{"formula": "dimerized Si(100) slab (2×1 reconstruction, one terminal H per dimer atom)", "case": "loss peak (mostly the Si-H stretch of SiH bonded to three Si) in the infrared difference spectrum (after less before, reacting groups only, field normal to the surface, 20 cm-1 line width) of the step Si-H* + HfCp(NMe2)3 → Si-Hf(C5H5)(NMe2)2* + HNMe2, computational cell 1.2 nm² in area", "xc": "r²SCAN+rVV10", "remark": "the product may have lower forms", "harmonic vibrational frequency [cm⁻¹]": 2157}
{"formula": "alpha-quartz silicon(IV) oxide", "case": "oxygen-hydrogen pair (O_i–H_i), charge +1, C1 symmetry, local vibrational mode: the highest of 3, mainly a stretch of O-H", "xc": "HSE06 at r²SCAN's lattice", "remark": "rough, as the stretch pulls hard on its neighbours", "harmonic frequency [cm⁻¹]": 3221}
{"formula": "β-Si3N4(0001) with 6.0 NH2 and 6.0 NH per nm²", "case": "band of the skeletal bend at C bonded to three C and Hf (mixed with the skeletal bend at CH bonded to two C and Hf; the lower in wavenumber of 2 such; 4 modes per cell) at the reacting site after the step N-H* + Hf(MeCp)2Me(OMe) → N-Hf(MeCp)2(OMe)* + CH4, 1.5 nm² cell", "xc": "rev-vdW-DF2", "remark": "such values missed their lab check in r2SCAN+rVV10; the product may have lower forms; less sure, as it couples to atoms that were held", "intensity-weighted centroid of the harmonic frequencies [cm⁻¹]": 332}